DFT results

orthorhombic YCo$_5$P$_3$ (Pnma, orthorhombic) by DFT (r2SCAN) => elastic shear modulus 117 GPa, Young's modulus 294 GPa, Poisson's ratio 0.25, crystal density 7.29 g/cm^3, bulk modulus 197 GPa, universal elastic anisotropy (A$_U$) 0.05
orthorhombic UO$_2$(H$_3$PO$_2$)(H$_2$PO$_2$)$_2$ (P2$_1$2$_1$2$_1$, orthorhombic) by DFT (r2SCAN) => elastic shear modulus 10.9 GPa, Young's modulus 26.7 GPa, Poisson's ratio 0.23, crystal density 3.42 g/cm^3, bulk modulus 16.0 GPa, universal elastic anisotropy (A$_U$) 0.39
MgZnAl (Pnma) by DFT (r2SCAN) => elastic shear modulus 34.7 GPa, Young's modulus 88.9 GPa, Poisson's ratio 0.28, crystal density 3.67 g/cm^3, bulk modulus 67.7 GPa, universal elastic anisotropy (A$_U$) 0.64
tetragonal Tl$_2$MnSnTe$_4$ (I-42m, tetragonal) by r²SCAN+rVV10 => elastic shear modulus 14.7 GPa, Young's modulus 37.4 GPa, Poisson's ratio 0.27, crystal density 7.07 g/cm^3, bulk modulus 26.6 GPa, universal elastic anisotropy (A$_U$) 0.15
rhombohedral Ti$_2$FeNiSb$_2$ (R3m, rhombohedral) by DFT (r2SCAN) => elastic shear modulus 80.1 GPa, Young's modulus 203 GPa, Poisson's ratio 0.27, crystal density 7.40 g/cm^3, bulk modulus 147 GPa, universal elastic anisotropy (A$_U$) 0.06
MgRh2RuO6 (R3) by DFT (r2SCAN) => elastic shear modulus 83.3 GPa, Young's modulus 221 GPa, Poisson's ratio 0.33, crystal density 6.76 g/cm^3, bulk modulus 215 GPa, universal elastic anisotropy (A$_U$) 0.78
monoclinic YAu$_2$O$_4$ (C2/c, monoclinic) by DFT (r2SCAN) => elastic shear modulus 54.0 GPa, Young's modulus 146 GPa, Poisson's ratio 0.35, crystal density 10.1 g/cm^3, bulk modulus 158 GPa, universal elastic anisotropy (A$_U$) 0.56
rhombohedral Sc$_2$In$_2$S (R-3m, rhombohedral) by DFT (r2SCAN) => elastic shear modulus 27.4 GPa, Young's modulus 72.6 GPa, Poisson's ratio 0.32, crystal density 5.17 g/cm^3, bulk modulus 66.0 GPa, universal elastic anisotropy (A$_U$) 1.7
orthorhombic Sc$_2$CuSn$_6$ (Cmmm, orthorhombic) by DFT (r2SCAN) => elastic shear modulus 37.2 GPa, Young's modulus 94.7 GPa, Poisson's ratio 0.27, crystal density 6.95 g/cm^3, bulk modulus 69.7 GPa, universal elastic anisotropy (A$_U$) 0.19
hexagonal Mo$_2$Fe$_3$Si (P6$_3$/mmc, hexagonal) by DFT (r2SCAN) => elastic shear modulus 124 GPa, Young's modulus 312 GPa, Poisson's ratio 0.26, crystal density 8.44 g/cm^3, bulk modulus 217 GPa, universal elastic anisotropy (A$_U$) 0.06
orthorhombic Nb$_2$VGe$_6$ (C222, orthorhombic) by DFT (r2SCAN) => elastic shear modulus 114 GPa, Young's modulus 270 GPa, Poisson's ratio 0.19, crystal density 7.92 g/cm^3, bulk modulus 143 GPa, universal elastic anisotropy (A$_U$) 0.05
monoclinic Y$_6$ScAl$_2$ (C2/m, monoclinic) by DFT (r2SCAN) => elastic shear modulus 27.0 GPa, Young's modulus 68.4 GPa, Poisson's ratio 0.27, crystal density 4.16 g/cm^3, bulk modulus 49.2 GPa, universal elastic anisotropy (A$_U$) 1.4